SrSn2Se4 (Fdd2, orthorhombic) / HSEsol (remark: it relaxed far from the starting structure) / E_f: -0.92 eV per atom
HfRh3 (Pm-3m, cubic) / r2SCAN+rVV10 / E_f: -0.78 eV per atom